First-principles data

tetragonal Sc2PN in P4/mmm, #123 | HSE06 (remark: doubtful: the cell and its end members may not have kept one structure) | mixing enthalpy with respect to Fm-3m ScN and Fm-3m ScP: 448.9 meV/atom
Sc4PN3 in Pm-3m | PBEsol (remark: doubtful: the cell and its end members may not have kept one structure) | mixing enthalpy with respect to Fm-3m ScN and Fm-3m ScP: 355.4 meV/atom